DFT results

crystal, symmetry, functional, total magnetic moment per atom [μB per atom]
TlSbS2, "P2/c, #13", r2SCAN+rVV10, 0.00
RaSrSb, "I4/mmm, #139", r2SCAN+rVV10, 0.00
northupite (Na3Mg(CO3)2Cl), -, r²SCAN, 0.00
Nb2AuZn3, "R-3m, #166", r²SCAN, 0.00